Simulation summary

Within PBEsol+DMFT, MnB [Cmcm] is found to have a largest long-lived d-shell local moment in the paramagnetic state of 1.258 μ_B, a max. instantaneous d moment of 2.247 μ_B and a quasiparticle mass enhancement of 3.123.
Within HSE12+SOC, the (110) surface of LaAgInGa [F-43m] (12.6 Å film) is found to have a work function of 3.69 eV.
Within DFT (PBEsol), a (11-20)-oriented SrAl2H2 surface [P-3m1, no. 164] (11.3 Å film) is found to have a slab thickness d between the centres of the outermost atoms of 9.141 angstrom and a smallest interatomic separation of 1.720 angstrom.
In2Al3Sb5 [I-4m2] was studied in DFT (LDA), where its computed largest gap near EF equals 0.540 eV and its computed electronic gap between occupied and empty levels equals 0.540 eV.
Within DFT (r2SCAN), a (10-10)-oriented HfMoAs surface [P-62m, no. 189] (12.2 Å film) is found to have a mean nearest-neighbour distance of 2.624 angstrom, a slab thickness d between the centres of the outermost atoms of 10.60 angstrom and a smallest interatomic separation of 2.493 angstrom.
a (1 1 0)-oriented MgPtNiAl surface [F-43m, no. 216] (12.8 Å film) was studied in DFT (r2SCAN), where its mean nearest-neighbour distance equals 2.559 angstrom, its slab thickness d between the centres of the outermost atoms equals 11.26 angstrom and its smallest interatomic separation equals 2.460 angstrom.
A15 trimolybdenum silicide was studied in r2SCAN+SOC, where its N(E) within ~0.4 eV of EF equals 0.462 states/eV per atom.
Within PBEsol+D3(BJ), the (111) surface of PuGe3 [Pm-3m] (4.8 Å film) (remark: not the ground state; doubtful: it includes the strain energy of another functional's geometry) is found to have a surface formation energy of 1.76 J/m^2.
Within DFT (PBEsol), the (010) surface of Ag2SnSe2Te [Cmc21] (3.8 Å film) is found to have a surface formation energy of 0.25 J/m^2.
The (100) surface of CeRh2Ge2 [I4/mmm] (8.2 Å film) was studied in EV93, where its total magnetic moment per atom equals 0.15 Bohr magnetons per atom.
A neutral H interstitial in V6CrGe [Pm-3] (32-atom cell) was studied in DFT (r2SCAN), where its N(E) within ~0.4 eV of EF equals 0.836 states/eV per atom.
The (11-20) surface of PtNiAl3 [P3m1] (4.1 Å film) was studied in DFT (PBEsol), where its surface formation energy equals 1.73 J/m^2.
Within PET-OMat-S (machine-learned potential), Mn2CoNi [I-4m2, no. 119] is found to have an elastic modulus C44 of 136.9 GPa, an isotropic Poisson ratio (VRH) of 0.211, a polycrystalline P-wave velocity of 5.604 km s⁻¹, a transverse acoustic velocity vT in polycrystalline form of 3.393 km s⁻¹ and a ΘD (elastic) of 499.6 K.
Within DFT (r2SCAN), a neutral germanium-on-silicon antisite defect (Ge_{Si}) (site 1 of 6) in ordered Sn0.3Ge0.1Si0.6 [Cm, no. 8] (30-atom cell, from the pure elements) is found to have an energy of formation of -0.09 eV.
Within DFT (r2SCAN), the (100) surface of Sr2Cu2CoO2Se2 [I4/mmm] (5.8 Å film) is found to have a work function of 3.38 eV.
Within DFT (r2SCAN), a vanadium atom occupying a gallium lattice site in Ti2GaC MAX phase (12.5% V) is found to have a unit-cell parameter a of 3.057 angstrom, a c-axis lattice parameter of 13.44 angstrom, an average of the 12 shortest interatomic distances from the doping site of 2.949 angstrom and a ΔV_atom/V_atom of -0.127 %.